DFT results

GW (G0W0@r2SCAN) predicts that orthorhombic LuSBr in #59 has a computed smallest direct gap of 4.62 eV, a quasiparticle renormalization factor Z at the VBM of 0.79, a quasiparticle residue at the bottom of the conduction band of 0.81, a computed SOC-corrected band gap of 4.54 eV and a computed minimum vertical band gap in the presence of SOC of 4.54 eV. hybrid DFT (HSE06) predicts that orthorhombic Ba2MgWN4 in #59 has a computed smallest direct gap of 2.46 eV, a computed SOC-corrected band gap of 2.26 eV and a computed minimum vertical band gap in the presence of SOC of 2.47 eV. hybrid DFT (HSE06) predicts that orthorhombic Na2CrH5 in #62 has a computed smallest direct gap of 4.80 eV. hybrid DFT (HSE06) predicts that orthorhombic Cd2PaPuO8 in #65 has a computed smallest direct gap of 2.58 eV. hybrid DFT (HSE06) predicts that tetragonal Na3MoH8 in #121 has a computed smallest direct gap of 3.15 eV. hybrid DFT (HSE06) gives orthorhombic LiRhSnO4 in #74 a computed smallest direct gap of 3.40 eV, a computed SOC-corrected band gap of 3.39 eV and a computed minimum vertical band gap in the presence of SOC of 3.39 eV. hybrid DFT (HSE06) predicts that triclinic Ag3CoBr2Cl6 in #2 has a computed smallest direct gap of 0.25 eV. hybrid DFT (HSE06) gives BaBeP2O7 in P-1 a computed smallest direct gap of 7.73 eV and a computed SOC-corrected band gap of 7.73 eV.